DFT results

orthorhombic YScAl₂N₄ in Pmm2, biaxial ε∥ = -1.5%, (100) plane / PBE / longest Al–X distance (X = first-shell neighbor): 2.268 angstrom / out-of-plane strain ε⊥ for the (100) orientation: 0.634 %
Ti2IrCo2Al in Amm2, +0.75% biaxial strain in the (100) plane / PBEsol / longest Al–X distance (X = first-shell neighbor): 2.789 angstrom / out-of-plane strain ε⊥ for the (100) orientation: -0.850 %
orthorhombic Ga₆AlSb₇ in Imm2, at 6 gigapascals / r²SCAN / longest Al–X distance (X = first-shell neighbor): 2.597 angstrom / (V − V0)/V0: -8.613 %
monoclinic ordered Ga₁.₅Al₀.₅O₃ in Cm, at 2 gigapascals / PBE / longest Al–X distance (X = first-shell neighbor): 1.817 angstrom / (V − V0)/V0: -1.213 %
monoclinic ordered Zn₃Ga₀.₅Al₁.₅O₆ in Cm, biaxial ε∥ = -1%, (001) plane / r²SCAN / longest Al–X distance (X = first-shell neighbor): 2.051 angstrom / out-of-plane strain ε⊥ for the (001) orientation: 1.210 %
monoclinic Sc₂AlN₃ in C2/c, biaxial ε∥ = +0.5%, (100) plane / PBEsol / longest Al–X distance (X = first-shell neighbor): 2.219 angstrom / out-of-plane strain ε⊥ for the (100) orientation: -0.219 %
monoclinic Sc₂GaAl₃N₆ in Cm, biaxial ε∥ = +1%, (100) plane / PBE / longest Al–X distance (X = first-shell neighbor): 2.188 angstrom / out-of-plane strain ε⊥ for the (100) orientation: -0.377 %
Ga3AlP2As2 in Amm2, -1.2% uniaxial strain along [010] / PBE / longest Al–X distance (X = first-shell neighbor): 2.451 angstrom / mean ε_trans: 0.268 %
monoclinic ordered In₀.₅Ga₀.₂₅Al₀.₂₅As in Pm, biaxial ε∥ = +1.5%, (100) plane / PBE / longest Al–X distance (X = first-shell neighbor): 2.567 angstrom / out-of-plane strain ε⊥ for the (100) orientation: -0.674 %
orthorhombic Al₃PAs₂ in Imm2, uniaxial strain ε = -2% along [010] / PBEsol / longest Al–X distance (X = first-shell neighbor): 2.445 angstrom / mean ε_trans: 0.512 %
monoclinic ScGa₂AlO₆ in Cm, biaxial ε∥ = +3%, (001) plane / LDA / longest Al–X distance (X = first-shell neighbor): 2.067 angstrom / out-of-plane strain ε⊥ for the (001) orientation: -1.764 %